Computed values

Q: What does r2SCAN+rVV10//rev-vdW-DF2 give for the reaction Ti(CH3CH(CH3)O)4(g) + 3 SiH3Cl(g) → TiSi2(s) + SiHCl3(g) + 4 CH3C(CH3)O(g) + 6 H2(g) (remark: this method missed its lab check, putting depositions too far uphill)?
A: The ΔE_rxn (electronic) is 5.65 eV, the Gibbs reaction energy at 200 °C, all gases at 1 bar each is 0.27 eV, the Gibbs reaction energy at 300 °C, all gases at 1 bar each is -0.68 eV and the Gibbs reaction energy at 400 °C, all gases at 1 bar each is -1.63 eV.

Q: What does r2SCAN+rVV10 give for the reaction O-H* + HfCl4 → O-HfCl3* + HCl at a full inhibitor layer of iodoethane (bound by EtI → C2H5* + I*; 1.7 per nm²), less one molecule per cell, on amorphous HfO2 with 6.7×10¹⁴ OH/cm² (lateral cell area: 1.19 nm²) (remark: one patch of a glass that a learned potential made)?
A: The length of the reacting H–Cl bond in the transition-state structure is 1.38 Å, the length of the reacting Hf–O bond in the transition-state structure is 2.01 Å, the reacting O-H distance at the transition state, shortest of 3 is 0.97 Å, the largest of 3 reacting O–H interatomic distances at the saddle point is 4.32 Å and the length of the reacting Hf–Cl bond in the transition-state structure is 2.90 Å.

Task: estimate the r²SCAN result for vacancy-mediated migration of Co in tantalum(IV) carbide in Fm-3m (on the Ta sublattice, in a pair with one Ta vacancy) (remark: not checked against measurements; activation energies built on it missed their lab check).
Answer: migration barrier in all three dimensions 4.18 eV and highest transition-state energy among the impurity hops, referenced to the ground-state impurity–vacancy complex 1.30 eV

Task: estimate the CCSD(T)//ωB97X-D3(BJ) result for the gas-phase dissociative electron attachment e⁻ + GeH2(iPr) → GeH(iPr) + H⁻ (remark: not checked against measurements).
Answer: thermochemical threshold at 0 K 1.69 eV

Q: What does r²SCAN give for an O atom (bonded to 3 In and 1 Zn; 2.91 Å from the defect) at interstitial H (charge +1; as a hydroxyl; nearest metals In at 2.6 Å, In at 2.6 Å, In at 2.7 Å, In at 2.8 Å and In at 2.8 Å) in amorphous indium-zinc oxide (1:1 In:Zn) (remark: such values missed their lab check; a learned potential made the glass; includes a lasting rearrangement of the glass; the sign means little, as η is near 1)?
A: The ¹⁷O QCC (C_Q) is 3.02 MHz and the quadrupolar asymmetry parameter η_Q is 0.94.

Task: estimate the ωB97M-V//r2SCAN+rVV10 result for hexafluorobutadiene adsorbed on β-Si3N4(0001) with 6.0 F and 6.0 NH per nm² (0.67 intact molecules per nm²) (remark: not checked against measurements).
Answer: E_ad (negative values indicate attraction to the surface) -0.51 eV

Q: What does a collision-limit estimate on r2SCAN-D4//PBE0-D3(BJ) give for the gas-phase reaction TaCl5(CO) → TaCl5 + CO (remark: not checked against measurements)?
A: The common logarithm of an upper bound on the high-pressure-limit rate constant in s⁻¹ at 200 °C is 12.8.

Q: What does rev-vdW-DF2 give for Pt(MeCp)(CH2)(CH3)2 adsorbed on Pt(111)?
A: The nearest-neighbor distance from adsorbate Pt to surface Pt is 2.60 Å, the nearest-neighbour C_ads–Pt_surf distance is 2.03 Å, the d_max(Pt-C) within the adsorbate is 2.32 Å and the longest C–C bond in the adsorbed species is 1.52 Å.